Calculated properties

| crystal | symmetry | system | method | remark | result |
|---|---|---|---|---|---|
| ZrHfO4 | P21, monoclinic | Er substitutional on Hf, ordered alloy, chemical potentials referenced to the elemental phases | r2SCAN with HSE06 band edges | the guest's 4f shell is frozen; not checked against measurements | formation energy with Fermi level in mid gap 0.76 eV; most stable charge with Fermi level in mid gap -1 e |
| YAG (Y3Al5O12) | Ia-3d | Sr on Y's site, with the pure elements as reservoirs | HSE | a hybrid suits this metal reservoir poorly; not checked against measurements | formation energy with Fermi level in mid gap 3.25 eV; most stable charge with Fermi level in mid gap -1 e; formation energy with Fermi level at valence band top (charge +1) 4.66 eV; formation energy with Fermi level at valence band top (charge -1) 6.39 eV |
| B-Ta2O5 | C2/c, monoclinic | Pd substitutional on Ta, μ_i = μ_i(pure element) for every species | r2SCAN with HSE06 band edges | not checked against measurements | formation energy with Fermi level in mid gap 10.16 eV; most stable charge with Fermi level in mid gap -1 e |
| Aurivillius-phase SrBi2Ta2O9 | Cmc21 | C on Bi's site, with the pure elements as reservoirs | rev-vdW-DF2 with HSE06 band edges | not checked against measurements | formation energy with Fermi level in mid gap 1.19 eV; most stable charge with Fermi level in mid gap 1 e |
| c-BP | - | Br substitutional on P, μ_i = μ_i(pure element) for every species | r2SCAN with HSE06 band edges | not checked against measurements | formation energy with Fermi level in mid gap 5.37 eV; most stable charge with Fermi level in mid gap 1 e |
| AlGa3P4 | P-43m, cubic | Sn substitutional on Ga, ordered alloy, chemical potentials referenced to the elemental phases | r2SCAN with HSE06 band edges | not checked against measurements | formation energy with Fermi level in mid gap 1.28 eV; most stable charge with Fermi level in mid gap 1 e |
| tetragonal HfO2 | - | Ti in an interstitial position, μ_i = μ_i(pure element) for every species | HSE | a lower state may be missing; a hybrid suits this metal reservoir poorly; not checked against measurements | formation energy with Fermi level in mid gap -0.42 eV |
| CdMg3Te4 | P-43m, cubic | Bi substitutional on Mg, ordered alloy, chemical potentials referenced to the elemental phases | r2SCAN+rVV10 with HSE06 band edges | not checked against measurements | formation energy with Fermi level in mid gap 2.62 eV; most stable charge with Fermi level in mid gap 1 e |
| Al7BN8 | Cm, monoclinic | Pt in an interstitial position, ordered alloy, chemical potentials referenced to the elemental phases | r2SCAN with HSE06 band edges | a lower state may be missing; not checked against measurements | formation energy with Fermi level in mid gap 3.44 eV; most stable charge with Fermi level in mid gap 0.00 e |
| Ga7AlAs8 | F-43m | Cl on As's site, an ordered alloy, on the 16e site with 4 Ga neighbours at a mean 2.46 Å, with the pure elements as reservoirs | rev-vdW-DF2 with HSE06 band edges | not checked against measurements | formation energy with Fermi level in mid gap 0.66 eV; most stable charge with Fermi level in mid gap 2 e |
| rock-salt PbSe | - | Ba substitutional on Pb, μ_i = μ_i(pure element) for every species | HSE | not checked against measurements | formation energy with Fermi level in mid gap -3.15 eV; most stable charge with Fermi level in mid gap 0.00 e; formation energy with Fermi level at valence band top (charge 0) -3.15 eV |